DFT results

Ti3SiC2 (P6_3/mmc, #194), La_Si defect; r2SCAN; partial charge on lanthanum from Bader analysis: 0.32 e; magnetic moment on the La atom: 0 Bohr magnetons; V_rel: 13.7 Å3; minimum La-Ti distance: 2.81 Å; minimum La-Si distance: 3.10 Å; minimum La-C distance: 3.64 Å